First-principles data

Crystal; Space group; Case; Functional; Remark; Result
cubic Cr₂Ti; Fd-3m; In atom occupying a Cr lattice site (InCr), 1/16 substitution; r²SCAN+rVV10; -; density of states within about 0.4 eV of the Fermi level 0.803 states/eV per atom
orthorhombic Pd₁₂Sr; Immm; Cd atom occupying a Pd lattice site (CdPd) (site 2 of 3), 1/24 substitution; r2SCAN meta-GGA; -; density of states within about 0.4 eV of the Fermi level 1.165 states/eV per atom
rhombohedral MnNSc₃; R-3c; -; DFT (PBEsol); -; "density of states within about 0.4 eV of the Fermi level 1.133 states/eV per atom; spin polarisation near the Fermi level -25.69 %; largest spin moment on one atom 3.200 μB"
tetragonal Fe₂MnNi₅Pd₄; P4mm; neutral Ni-site vacancy (VNi) (next to 4 Fe and 8 Pd), 48 atoms per supercell; GAM; -; "density of states within about 0.4 eV of the Fermi level 0.762 states/eV per atom; spin polarisation near the Fermi level -56.47 %; net spin moment of the cell 57.58 μB; largest spin moment on one atom 3.786 μB"
TaPd12Sn3; P4/mmm; Sb substituting for Sn (site 2 of 2), 1 in 6; r²SCAN+SOC; -; density of states within about 0.4 eV of the Fermi level 0.333 states/eV per atom
tetragonal BCo₂LaP; I4mm; -; r²SCAN+SOC; -; density of states within about 0.4 eV of the Fermi level 0.566 states/eV per atom
tetragonal BiCa₈Sb₅; I-4; -; MS-PBEl; -; density of states within about 0.4 eV of the Fermi level 0.591 states/eV per atom
tetragonal Ag₅CaF₈; I-4; Au atom occupying an Ag lattice site (AuAg) (4-fold site), 1/10 substitution; MGGAC; -; density of states within about 0.4 eV of the Fermi level 0.194 states/eV per atom
hexagonal Al₉CaIr₂; P6/mmm; Cu atom occupying an Ir lattice site (CuIr), 16.7% Cu doping; DFT (PBEsol); -; density of states within about 0.4 eV of the Fermi level 0.271 states/eV per atom
TiAl3; I4/mmm; -; DFT-LDA; -; density of states within about 0.4 eV of the Fermi level 0.388 states/eV per atom
rhombohedral Al₄C₆HfZr₂; R-3m; neutral C-site vacancy (VC) (next to 3 Al and 3 Zr), 52 atoms per supercell; r2SCAN meta-GGA; -; density of states within about 0.4 eV of the Fermi level 0.149 states/eV per atom
tetragonal Ge₃Mg₄Sr; P4/mmm; -; WC; -; density of states within about 0.4 eV of the Fermi level 0.185 states/eV per atom
D019 Ir₃W; -; In atom occupying an Ir lattice site (InIr), 1/18 substitution; rev-vdW-DF2; -; density of states within about 0.4 eV of the Fermi level 0.620 states/eV per atom
Ba4PtPdBr2; P2/m; neutral Ba vacancy (next to 3 Br, 1 Pd and 2 Pt), 32-atom cell; r2SCAN meta-GGA; -; density of states within about 0.4 eV of the Fermi level 0.509 states/eV per atom
Ba2Sr2Pd2Au; R3m; -; MS-PBEl; -; density of states within about 0.4 eV of the Fermi level 0.614 states/eV per atom
tetragonal Pt₁₄RhW; P4/mmm; -; DFT (PBEsol); -; density of states within about 0.4 eV of the Fermi level 1.199 states/eV per atom
hexagonal Ca₂Cu₃Ge; P6₃/mmc; neutral Ge-site vacancy (VGe), 36 atoms per supercell; HSEsol; -; density of states within about 0.4 eV of the Fermi level 0.338 states/eV per atom
cubic MnRu₂W; Fm-3m; Hf atom occupying a W lattice site (HfW), 1/8 substitution; r2SCAN meta-GGA; -; "density of states within about 0.4 eV of the Fermi level 0.420 states/eV per atom; spin polarisation near the Fermi level 53.44 %; net spin moment of the cell 37.33 μB; largest spin moment on one atom 3.843 μB"
In2GaP2As; P-3m1; neutral P vacancy, 24-atom cell; HISS; -; density of states within about 0.4 eV of the Fermi level 0.264 states/eV per atom
MnPd4Cu3; P4/mmm; Ni substituting for Cu (site 2 of 3), 1 in 12; r2SCAN meta-GGA; not the ground state; "density of states within about 0.4 eV of the Fermi level 0.400 states/eV per atom; spin polarisation near the Fermi level -17.44 %; net spin moment of the cell 20 μB; largest spin moment on one atom 4.210 μB"
orthorhombic Ga₅P₃Sb₂; Imm2; Sn atom occupying a P lattice site (SnP) (site 1 of 2), 1/9 substitution; DFT (PBEsol); -; density of states within about 0.4 eV of the Fermi level 0.160 states/eV per atom
tetragonal GeMgRh₄Zn₂; P4/mmm; Au atom occupying a Zn lattice site (AuZn) (site 2 of 2), 1/8 substitution; DFT (PBEsol); -; density of states within about 0.4 eV of the Fermi level 0.403 states/eV per atom
trigonal Pt₄Se₇TaTe₃; P3m1; Br atom occupying a Se lattice site (BrSe) (site 5 of 7), 1/21 substitution; rev-vdW-DF2; -; density of states within about 0.4 eV of the Fermi level 0.431 states/eV per atom
tetragonal AuRh₃Y₄; P4/mmm; neutral Rh-site vacancy (VRh) (site 1 of 2), 32 atoms per supercell; r2SCAN meta-GGA; -; density of states within about 0.4 eV of the Fermi level 0.572 states/eV per atom
orthorhombic AlPdPt; Pnma; Zn atom occupying an Al lattice site (ZnAl), 1/8 substitution; SG4; -; density of states within about 0.4 eV of the Fermi level 0.349 states/eV per atom
tetragonal BiLa₂O₂; I4/mmm; Hf atom occupying a Bi lattice site (HfBi), 1/5 substitution; rev-vdW-DF2; -; density of states within about 0.4 eV of the Fermi level 0.247 states/eV per atom
cubic NTi₄; Pm-3m; -; HSE06 hybrid DFT; -; density of states within about 0.4 eV of the Fermi level 0.726 states/eV per atom
tetragonal AlGa₅Y; P4/mmm; -; r2SCAN meta-GGA; -; density of states within about 0.4 eV of the Fermi level 0.356 states/eV per atom
monoclinic BaSr₂Zn; C2/m; neutral O interstitial (Oᵢ), 32 atoms per supercell; r²SCAN+D3(BJ)-ATM; -; density of states within about 0.4 eV of the Fermi level 0.894 states/eV per atom
Ni3CuAl2; P4/mmm; neutral Ni-on-Cu antisite, 24-atom cell; DFT (PBEsol); doubtful: the average over energy may be far from the value at the Fermi level itself, and can even change the other way; density of states within about 0.4 eV of the Fermi level 0.571 states/eV per atom
tetragonal CCaNNi; P4/nmm; -; r2SCAN meta-GGA; -; density of states within about 0.4 eV of the Fermi level 0.288 states/eV per atom
trigonal SeTe₅Zr₃; P3m1; neutral H interstitial (Hᵢ), 36 atoms per supercell; HISS; -; density of states within about 0.4 eV of the Fermi level 0.151 states/eV per atom